{"formula": "AgPdF4", "sg": "C2/c, #15", "xc": "r²SCAN", "mean electron mass [m_e]": 4.30}
{"formula": "TlPb2YBr8", "sg": "P2/m", "xc": "r2SCAN+rVV10 shifted to the HSE06 gap", "refractive index at 589 nm (at 20° from c)": 2.13, "refractive index at 589 nm (at 21° from a)": 2.14, "refractive index at 589 nm (along b)": 2.18}
{"formula": "LaRu2GeC", "sg": "Cmcm, #63", "xc": "r²SCAN", "field gradient Vzz (La) [×10²¹ V/m²]": -4.45, "field gradient's asymmetry (La)": 0.61, "quadrupole coupling size (La) [MHz]": 22.2, "highest NQR line (La) [MHz]": 4.57, "field gradient Vzz (Ru) [×10²¹ V/m²]": -6.05, "field gradient's asymmetry (Ru)": 0.64}
{"formula": "Sr5Ga5Si", "sg": "P-6m2, #187", "xc": "r²SCAN", "absorption of a small sphere in water (400 to 700 nm) [μm²/μm³]": 16, "absorption of a small sphere in water (700 to 1350 nm) [μm²/μm³]": 3.8}
{"formula": "KAmSiS4", "sg": "P21", "xc": "r2SCAN+rVV10", "site moments (Am) [μB]": 5.87}
{"formula": "Sr2MnGaSe5", "sg": "Cmc21, #36", "xc": "r2SCAN+rVV10", "net moment [μB/atom]": 0.44}
{"formula": "CuZn2Ga8", "sg": "P4/mmm", "xc": "r²SCAN", "absorption of a small sphere in water (400 to 700 nm) [μm²/μm³]": 3.2, "absorption of a small sphere in water (700 to 1350 nm) [μm²/μm³]": 0.98}
{"formula": "Tl2YPaSe4", "sg": "P2/m, #10", "xc": "r2SCAN+rVV10", "volume [Å³/atom]": 28.9}